First-principles data

| formula | symmetry | case | theory | remark | result |
|---|---|---|---|---|---|
| Sn₇Cu₂Sr₃ | P2/m | neutral Sn vacancy (site 3 of 4), relative to the pure elements, supercell of 24 atoms | HSE06 | doubtful: it includes the strain energy of another functional's geometry | formation enthalpy 0.75 eV |
| ZnMg₃O₄ | C2/m | neutral Zn vacancy, 32-atom supercell | LDA | - | calculated largest eigenvalue gap in the neighborhood of the Fermi level 2.724 eV; calculated HOMO-LUMO energy gap ΔEHL 0.000 eV |